When Sr₂WO₄F₂ (P1̄) (gap: HSE06, wavelength: 589, thickness: 500) is calculated with an independent-particle absorption spectrum (r²SCAN, shifted to HSE06's gap), the Abbe number is 45.9.
When the lanthanum gallium bromide La₃GaBr₃ (Pm3̄m) is calculated with r²SCAN+rVV10, the density is 5.29 g/cm³, the energy above competing phases is -36 meV/atom, the cohesive energy is 4.49 eV/atom and the states at Fermi level is 0.23 per eV per atom.
We ran r²SCAN on the scandium iron phosphide ScFe₆P₄ (P6̄m2) and found that its volume is 12.0 Å³/atom.
When the potassium lithium strontium hydride KLiSrH₄ (I4mm) is calculated with r²SCAN, the net magnetic moment is 0.00 μB/atom.